Simulation summary

Within r2SCAN+rVV10, Y<sub>2</sub>IrC<sub>2</sub> (space group I4/mmm, No. 139) is found to have a formation energy of -0.5 eV per atom.

Within r2SCAN+rVV10, GeCl<sub>2</sub> (space group Pnma, No. 62) is found to have a formation energy of -0.9 eV per atom.

Within r²SCAN, K7Nb6SbO21 (space group R-3m) is found to have a formation energy of -2.6 eV per atom.

Hg3HfCl6 (space group P-1) was studied in rev-vdW-DF2, where its formation energy equals -1.3 eV per atom.

BaPtSb (space group P63/mmc) was studied in r²SCAN, where its formation energy equals -1.1 eV per atom.

Within r²SCAN, PtCu<sub>2</sub>Au<sub>7</sub>AlO<sub>2</sub> (space group P3m1, No. 156) is found to have a formation energy of -0.7 eV per atom.

Ga3AsSe2 (space group P3m1) was studied in r2SCAN+D4, where its formation energy equals -0.6 eV per atom.

Within r²SCAN, ordered Cs<sub>0.5</sub>Rb<sub>0.5</sub>BH<sub>4</sub> (space group R-3m, No. 166) is found to have a formation energy of -0.5 eV per atom.

Within r²SCAN, TcSiP (space group Cmc2<sub>1</sub>, No. 36) is found to have a formation energy of -0.5 eV per atom.

Within r²SCAN, Ca2InS2Cl3 (space group C2/m) is found to have a formation energy of -2.0 eV per atom.

LaCoBN (space group P4/nmm) was studied in r2SCAN+rVV10, where its formation energy equals -1.0 eV per atom.

Within r²SCAN, MgRuGe (space group P4/nmm, No. 129) is found to have a formation energy of -0.4 eV per atom.

Li3Au2I5 (space group C222) was studied in r2SCAN+rVV10, where its formation energy equals -0.8 eV per atom.

Na<sub>2</sub>TeO<sub>3</sub> (space group Cc, No. 9) was studied in r²SCAN, where its formation energy equals -1.6 eV per atom. In experiments on Na2TeO3 (P21/c), the formation enthalpy is -1003 kJ/mol, or -1.733 eV/atom.

Within r²SCAN, CaGaN (space group P4/nmm, No. 129) is found to have a formation energy of -0.9 eV per atom.

CaCu5-type YCo<sub>5</sub> was studied in r²SCAN, where its formation energy equals -0.1 eV per atom.